Formula; Case; Method; Remark; ΔE for filling V_O with ½F2 (q = 0 → +1, EF = E_CBM, negative if favorable) [eV]; ΔE for filling V_O with ½F2 (q = +2 → +1, EF = E_CBM, negative if favorable) [eV]
F_O defect in melt-quenched amorphous InGaZnO4 (quench rate: 270 K/ps); at an O site originally bonded to Ga at 1.87 Å, Zn at 2.03 Å, Zn at 2.05 Å, In at 2.26 Å; HISS; "a learned potential made the glass; not checked against measurements; one site in one model; includes a lasting rearrangement of the glass"; -4.20; -4.46